[hybrid DFT (HSE06)] Hf3Si3N8 (R3): calculated smallest direct gap = 3.659 eV
[hybrid DFT (HSE06)] AgSc₂AlO₅ (#156): calculated smallest direct gap = 1.472 eV, median energy of the optical transitions = 8.623 eV
[hybrid DFT (HSE06)] ordered GaSb₀.₅P₀.₅ (#26): calculated smallest direct gap = 0.853 eV, shear modulus (Hill average) = 43.43 GPa, Young's modulus (Hill average) = 107.3 GPa, Poisson's ratio (Hill average) = 0.235, Vickers hardness (empirical estimate) = 6.558 GPa, longitudinal speed of sound in a polycrystal = 5.018 km/s
[r2SCAN0] PbHg₂S₃ (#9), lattice fixed to that of CdHg₂S₃: calculated smallest direct gap = 3.136 eV, median energy of the optical transitions = 5.905 eV
[DFT (LDA)] C₆Cl₂N₂S₄ (#14): calculated smallest direct gap = 0.965 eV
[hybrid DFT (HSE06)] Al₅As₃Se₃ (#25), under 2 GPa pressure: calculated smallest direct gap = 2.015 eV, hole mass (harmonic mean over directions) = 0.885 m_e
[DFT (LDA)] Al₂Se₃ (#15) (remark: doubtful: the gap is so narrow that the bands may be crossed or inverted): calculated smallest direct gap = 0.460 eV [measured: Al2Se3 (defect wurtzite, P63mc): band gap = 3.1 eV (300 K)]
[hybrid DFT (HSE06)] ordered ZrRhSb₀.₂₅As₀.₇₅ (#215), uniaxial [001] strain of -2.25%, laterally clamped: calculated smallest direct gap = 1.709 eV, hole mass (harmonic mean over directions) = 0.338 m_e, energy relative to the unstrained cell = 7.870 meV/atom, uniaxial stress, positive in tension = -5.823 GPa
[hybrid DFT (HSE06)] SiGeO4 (P21): calculated smallest direct gap = 5.885 eV
[hybrid DFT (HSE06)] Cd₅MgTe₅S (#8): calculated smallest direct gap = 0.653 eV
[r2SCANh] In2S3 (R-3c), +1.5% uniaxial strain along [0001]: calculated smallest direct gap = 1.779 eV [measured: unstrained In2S3 (β, I41/amd): smallest direct gap = 2.03 eV (300 K, optical)]
[rMGGAC] Ga5Sb3As2 (C2): calculated smallest direct gap = 1.491 eV